Computed values

1. hexagonal boron nitride, complex formed by Be replacing B and a vacant N site, experimental lattice constants, q = +2: r2SCAN (remark: such values missed their lab check) N 1s initial-state CLS (binding-energy scale, perfect-crystal reference) of one atom at a distance of 3.2 Å from the defect centre 2.36 eV, N 1s initial-state CLS (binding-energy scale, perfect-crystal reference) of one atom at a distance of 3.3 Å from the defect centre 2.76 eV
2. AlN (aluminium nitride), complex formed by O replacing N and Y replacing Al, charge state -1: r2SCAN (remark: such values missed their lab check) N 1s initial-state CLS (binding-energy scale, perfect-crystal reference) of one atom at a distance of 2.6 Å from the defect centre -1.04 eV, ΔEB(N 1s) relative to the perfect crystal (initial state, mean of 2 atoms 3.0 Å from the defect centre) -0.91 eV, ΔEB(N 1s) relative to the perfect crystal (initial state, mean of 2 atoms 3.1 Å from the defect centre) -0.98 eV, N 1s initial-state CLS (binding-energy scale, perfect-crystal reference) of one atom at a distance of 3.3 Å from the defect centre -0.28 eV, ΔEB(N 1s) relative to the perfect crystal (initial state, mean of 2 atoms 3.5 Å from the defect centre) -0.24 eV, N 1s initial-state CLS (binding-energy scale, perfect-crystal reference) of one atom at a distance of 4.5 Å from the defect centre -0.63 eV
3. β-trisilicon tetranitride in P63/m, complex formed by Mg replacing Si and Ti replacing Si, charge state -2: r2SCAN (remark: such values missed their lab check) N 1s initial-state CLS (binding-energy scale, perfect-crystal reference) of one atom at a distance of 1.0 Å from the defect centre -2.19 eV, N 1s initial-state CLS (binding-energy scale, perfect-crystal reference) of one atom at a distance of 2.2 Å from the defect centre -1.56 eV, N 1s initial-state CLS (binding-energy scale, perfect-crystal reference) of one atom at a distance of 2.4 Å from the defect centre -2.69 eV, Si 2p initial-state CLS (binding-energy scale, perfect-crystal reference) of one atom at a distance of 2.6 Å from the defect centre -1.69 eV, Si 2p initial-state CLS (binding-energy scale, perfect-crystal reference) of one atom at a distance of 2.7 Å from the defect centre -1.34 eV, N 1s initial-state CLS (binding-energy scale, perfect-crystal reference) of one atom at a distance of 2.7 Å from the defect centre -1.26 eV